First-principles data

CoRh in R-3m | PBE | density of states within about 0.2 eV of the Fermi energy: 1.397 states/eV per atom | mean magnitude of the group velocity on the Fermi surface: 3.496 10⁵ m/s | electron spin polarization in an energy window around EF: -40.12 % | largest local spin magnetic moment μ_spin: 2.002 μB
epsilon-FeSi-type NiSi(001) surface, 6.8 Å thin film | PBE | density of states within about 0.2 eV of the Fermi energy: 0.388 states/eV per atom
PtCu2Al2, (001) film, about 13 Å thick ({110} on the underlying tetragonal axes) | AM05 | density of states within about 0.2 eV of the Fermi energy: 0.286 states/eV per atom
Sn4Cu3Au in C2/m | PBEsol | density of states within about 0.2 eV of the Fermi energy: 0.316 states/eV per atom
Co in Fm-3m, (111) surface, 12.0 Å film | PBE | density of states within about 0.2 eV of the Fermi energy: 0.912 states/eV per atom | electron spin polarization in an energy window around EF: -66.43 % | largest local spin magnetic moment μ_spin: 1.751 μB
Ge5SiC2(11-20) surface in P3m1, 5.4 Å thin film | PBE | density of states within about 0.2 eV of the Fermi energy: 0.432 states/eV per atom
NiPtSi2(100) surface in Pmn21, 5.3 Å thin film | PBEsol | density of states within about 0.2 eV of the Fermi energy: 0.466 states/eV per atom
1T-FeCl2 in P-3m1, 2D sheet, number of layers: 1 | LDA | density of states within about 0.2 eV of the Fermi energy: 0.929 states/eV per atom | electron spin polarization in an energy window around EF: -100 % | largest local spin magnetic moment μ_spin: 3.380 μB
Al2Li3, (10-11)-oriented film, ~11 Å slab cut parallel to {411} of the cubic parent structure, with Cd occupying the outermost Li sites | revPBE | density of states within about 0.2 eV of the Fermi energy: 0.239 states/eV per atom
CuAg(11-20) surface in R-3m, 5.5 Å thin film | PBEsol | density of states within about 0.2 eV of the Fermi energy: 0.401 states/eV per atom
Cu2Co, (001)-oriented film, roughly 11 Å in thickness, outermost Cu sites occupied by Ag | r²SCAN | density of states within about 0.2 eV of the Fermi energy: 0.724 states/eV per atom | electron spin polarization in an energy window around EF: -61.26 % | largest local spin magnetic moment μ_spin: 1.872 μB
NbZrHfN3 in I4mm | PBEsol | density of states within about 0.2 eV of the Fermi energy: 0.375 states/eV per atom
Zr3CN2 in P-3m1, (10-10) surface, 11.3 Å film | PBE | density of states within about 0.2 eV of the Fermi energy: 0.322 states/eV per atom
CuNi2Ru2(001) surface in C2/m, 5.4 Å thin film | PBE | density of states within about 0.2 eV of the Fermi energy: 2.210 states/eV per atom
MoTaCN(11-20) surface in P3m1, 5.9 Å thin film | PBE | density of states within about 0.2 eV of the Fermi energy: 0.426 states/eV per atom
TiSi2, (010) film, about 8 Å thick, with Al for the outermost Si | LDA | density of states within about 0.2 eV of the Fermi energy: 0.690 states/eV per atom
B2 AlCo(110) surface in Pm-3m, 3.9 Å thin film | PBE | density of states within about 0.2 eV of the Fermi energy: 1.444 states/eV per atom
Au3In in Pmmn, (100) surface, 4.7 Å film | PBEsol | density of states within about 0.2 eV of the Fermi energy: 0.366 states/eV per atom
VTi2C3(001) surface in Immm, 13.5 Å thin film | PBEsol | density of states within about 0.2 eV of the Fermi energy: 0.371 states/eV per atom
Ru2ZnGe in P4/mmm, (110) surface, 4.2 Å film | PBEsol | density of states within about 0.2 eV of the Fermi energy: 1.420 states/eV per atom
Pd in Fm-3m, (111) surface, 9.0 Å film | PBEsol+SOC | density of states within about 0.2 eV of the Fermi energy: 2.103 states/eV per atom
In2GaN2As in Imm2, (010) surface, 7.5 Å film | r²SCAN | density of states within about 0.2 eV of the Fermi energy: 0.172 states/eV per atom
NbTiGe4(110) surface in F222, 6.6 Å thin film | PBE | density of states within about 0.2 eV of the Fermi energy: 0.527 states/eV per atom
CuSn, (10-10)-oriented film, thickness: approx. 11 Å | PBEsol (remark: doubtful) | density of states within about 0.2 eV of the Fermi energy: 0.468 states/eV per atom
Ga3P2Sb in P3m1 | PBEsol | density of states within about 0.2 eV of the Fermi energy: 0.034 states/eV per atom
Au2La, (110)-oriented film, roughly 8 Å in thickness, outermost Au sites occupied by Zn | PBE | density of states within about 0.2 eV of the Fermi energy: 0.771 states/eV per atom
L12 PtFe3(111) surface in Pm-3m, 6.4 Å thin film | WC | density of states within about 0.2 eV of the Fermi energy: 1.311 states/eV per atom | electron spin polarization in an energy window around EF: -61.75 % | largest local spin magnetic moment μ_spin: 2.817 μB
Ru2Cu3Al5 in C2/m, (110) surface, 15.9 Å film | PBEsol | density of states within about 0.2 eV of the Fermi energy: 0.404 states/eV per atom
body-centered tetragonal In(001) surface, 4.6 Å thin film | PW91 (remark: doubtful) | density of states within about 0.2 eV of the Fermi energy: 0.819 states/eV per atom
AlCo2IrTi2(010) surface in Amm2, 5.6 Å thin film | PBE | density of states within about 0.2 eV of the Fermi energy: 0.911 states/eV per atom
HfN(11-20) surface in P63mc, 6.9 Å thin film | PBE | density of states within about 0.2 eV of the Fermi energy: 0.429 states/eV per atom
Ta2Se in P4/nmm | PBEsol | density of states within about 0.2 eV of the Fermi energy: 0.581 states/eV per atom